With LDA+U, we obtain for Mn₃WO₆ [R3̄] (remark: with a gain too small to trust) a turn angle per unit length of the magnetic spiral by the generalized Bloch theorem (GBT) of 168 ° per nm.
With LDA+U, we obtain for LiMnSBr [Pmn21] a turn angle per unit length of the magnetic spiral by the generalized Bloch theorem (GBT) of 328 ° per nm.
Calculations on beta-MnO₂ with LDA+U yield a turn angle per unit length of the magnetic spiral by the generalized Bloch theorem (GBT) of 307 ° per nm.
Calculations on MnFe₃In₃GaO₁₂ [P6₃/mmc] with LDA+U yield a turn angle per unit length of the magnetic spiral by the generalized Bloch theorem (GBT) of 363 ° per nm.
Calculations on LiFe2NbO6 [Pbcn] with LDA+U yield a turn angle per unit length of the magnetic spiral by the generalized Bloch theorem (GBT) of 154 ° per nm.